crystal & system & functional & remark & stable charge with the Fermi level at the VBM of amorphous InGaZnO4 [e] & stable charge with the Fermi level at the CBM of amorphous InGaZnO4 [e] \\
\hline
missing O atom with S added, near the boundary of amorphous SiO2 on amorphous InGaZnO4 (model 2) & 0.5 Å into the amorphous InGaZnO4 from interface 1 & TASK & one site in one model; shallow levels aren't counted; includes a wider rearrangement of the stack & 2 & 0.00 \\
O vacancy decorated with 2 H atoms near the amorphous Al2O3/amorphous InGaZnO4 interface & 1.6 Å into the amorphous InGaZnO4 from interface 2 & TASK & one site in one model; shallow levels aren't counted; the passivant doesn't stay bonded at the defect; a nearby site is lower; a lower state of another sort isn't counted; includes a wider rearrangement of the stack & 4 & 2 \\